Simulation summary

Calculations on Sr₄As₂HBr [R-3m, #166] with optB88-vdW (remark: without LO-TO splitting) yield a top zone-centre optical mode of 640 cm⁻¹.
With r2SCAN, we obtain for CsRbTe [P4/nmm, #129] an E_f of -1.23 eV per atom.
Calculations on Ti₂NiAl₃ [P3m1, #156] (on the lattice of Ti2AgAl3) with MS-PBEl yield an electronic density of states near the Fermi level (within about 0.2 eV) of 0.742 states/eV per atom.
Calculations on In₃AsS₂ [Immm, #71] with HSE06 yield a calculated E_g of 0.00 eV.
With BLYP, we obtain for Ga₃AlP₂As₂ [R3m, #160] a calculated E_g of 1.07 eV.
With vdW-DF-cx, we obtain for MgHg₆Se₅Te₂ [R3m, #160] an atomic volume of 31.5 Å³ per atom.
Calculations on Hf₃ZrO₈ [P-4m2, #115] with r2SCAN yield a calculated minimum direct band gap of 4.943 eV.
With HSE06, we obtain for Ca₂Fe₂OS₂F₂ [I4/mmm, #139] a magnetization M of 0.89 μB/atom.
Calculations on ScGaCu₂O₄ [P-6m2, #187] (2 + 2 superlattice) with r2SCAN yield an average electron effective mass of 0.60 mₑ.
Calculations on Si₅C [P3m1, #156] with MS-PBEl yield an atomic volume of 16.9 Å³ per atom.
With PET-MAD-S 1.6 (machine-learned potential), we obtain for scheelite-type barium tungstate [I4₁/a, #88] (-1% biaxial strain in the (001) plane) an atomic volume of 16.7 Å³ per atom.
With PBEsol, we obtain for Ba₂FeO₃ [Immm, #71] (remark: doubtful) a lattice parameter b of 3.923 angstrom.
Calculations on Ti₃Pd₅ [P4/mmm, #123] (-1.5% biaxial strain in the (001) plane) with PBEsol (remark: without LO-TO splitting) yield a top zone-centre optical mode of 266 cm⁻¹.
With HSE06, we obtain for Sb₃Al₂PAs₄ [R3m, #160] an electronic density of states near the Fermi level (within about 0.2 eV) of 0.274 states/eV per atom.
Calculations on cadmium cyanamide (CdCN₂) [R-3m, #166] (+1.5% shear strain between [0001] and [11-20]) with PBEsol (remark: without LO-TO splitting) yield a top zone-centre optical mode of 2052 cm⁻¹.
Calculations on RbKGaF₅ [Pmmm, #47] with PBEsol (remark: without LO-TO splitting) yield a top zone-centre optical mode of 508 cm⁻¹.